First-principles data

ordered CaCuSi0.5Ge0.5 in #187 by HISS (remark: doubtful: it relaxed to a cell whose proportions differ from the given one's by over 8%) => lowest zone-center optical phonon frequency (negative if imaginary) 78.91 cm⁻¹